Computed values

## cubic OsSr2NaS6 (Fm-3m, No. 225)
PBEsol results
a-axis length: 9.586 angstrom
volumetric mass density: 4.380 g/cm3
mean NN distance: 2.539 angstrom
shortest Na–neighbor distance in the first coordination shell: 2.489 angstrom
maximum first-shell Na–neighbour separation r_max: 2.489 angstrom